compound & system & functional & remark & mean q$_{B}$(Si) [e] & mean q$_{B}$(Hf) [e] & mean q$_{B}$(Zr) [e] & mean q$_{B}$(Ce) [e] & mean q$_{B}$(O) [e] \\
\hline
Hf$_{0.5}$Zr$_{0.5}$O$_{2}$ with the monoclinic P21/c structure and dual cation substitution by Si (6.25%) and Ce (6.25%) & stress-free, one quasi-random Hf14Zr14Si2Ce2O64 cell & r2SCAN+rVV10 & the monoclinic phase is strongly distorted & 3.29 & 2.72 & 2.68 & 2.42 & -1.36 \\
antipolar orthorhombic (Pbca) Hf$_{0.5}$Zr$_{0.5}$O$_{2}$ co-doped with 3.12 cat.% Si and 3.12 cat.% Ce & stress-free, one quasi-random Hf15Zr15SiCeO64 cell & r2SCAN+rVV10 & - & 3.27 & 2.73 & 2.69 & 2.41 & -1.36 \\